compound & space group & system & functional & magnetization M [μ_B/atom] & experiment \\
\hline
Heusler MnPd2Ge & Fm-3m & +3% biaxial strain in the (001) plane & LDA & 0.98 & unstrained MnPd2Ge (Fm-3m): saturation moment per atom 0.8 μB \\